DFT results

r²SCAN predicts that NiAs-type TiAs (P63/mmc) (+0.8% biaxial strain in the (0001) plane) has a lowest optical phonon at the zone centre (negative if imaginary) of 189.8 cm⁻¹.
GGA-PBE gives MgH₄O₂Cl₂ (C2/m) a lowest optical phonon at the zone centre (negative if imaginary) of 56.27 cm⁻¹, a mean electronic relative permittivity of 2.458 and a long-wavelength refractive index (mean over directions) of 1.568.
GGA-PBEsol gives ordered Mg₀.₅Zn₀.₅Se (P3m1) (+0.8% biaxial strain in the (0001) plane) a lowest optical phonon at the zone centre (negative if imaginary) of 51.01 cm⁻¹.
r²SCAN+D3(BJ)-ATM gives Li₄AsH (I4₁/a) (-2.25% uniaxial strain along [001]) a lowest optical phonon at the zone centre (negative if imaginary) of 92.34 cm⁻¹, a mean electronic relative permittivity of 6.154 and a long-wavelength refractive index (mean over directions) of 2.481.
SevenNet-l3i5 (machine-learned potential) predicts that BaFe₂HfO₆ (P4/mmm) has a lowest optical phonon at the zone centre (negative if imaginary) of -245.5 cm⁻¹.
rVV10 predicts that ordered GeS₀.₂₅Se₀.₇₅ (Pm) has a lowest optical phonon at the zone centre (negative if imaginary) of 27.53 cm⁻¹.
PET-OMat-S (machine-learned potential) predicts that TiCuInAl (P4mm) has a lowest optical phonon at the zone centre (negative if imaginary) of 96.55 cm⁻¹.
GGA-PBEsol predicts that MgCdF4 (Cmmm) (-3% biaxial strain in the (010) plane) (remark: doubtful) has a lowest optical phonon at the zone centre (negative if imaginary) of -76.88 cm⁻¹.